Calculated properties

compound  space group  method  remark  energy of mixing ΔE_mix (reference states: Au3Cu and Hg3Cu, both in space group Pm-3m) [meV per atom]
Hg2AuCu  P4/mmm  HSE06  doubtful: the cell and its end members may not have kept one structure  -26.72
Hg5AuCu2  I4/mmm  HSE06  doubtful: the cell and its end members may not have kept one structure  -4.197